Ti3MoCu2 (space group P4/mmm, tetragonal) by SevenNet-0 (machine-learned potential) → second-order elastic constant C44 10.50 GPa, Poisson's ratio νH in the Hill approximation 0.439, longitudinal acoustic velocity (polycrystalline average) 4.616 km s⁻¹, polycrystalline transverse sound velocity 1.521 km s⁻¹, Debye temperature derived from elastic moduli 208.9 K
Sc3Pd7 (space group C2/m), (100) surface, 14.1 Å film by MACE-MPA-0 (machine-learned potential) → specific surface energy 1.33 J m-2
HfTa2V3C6 (space group P4mm), neutral Ta vacancy (site 1 of 2), 48-atom cell, from the pure elements by r²SCAN+SOC (remark: doubtful: it includes the strain energy of another functional's geometry) → energy of formation 4.56 eV
copper aluminum telluride (CuAlTe2) (space group I-42d, tetragonal), Rh on the Al site, 1/8 substitution by DFT-LDA (remark: doubtful: it includes the strain energy of another functional's geometry) → ΔE_sub 1.42 eV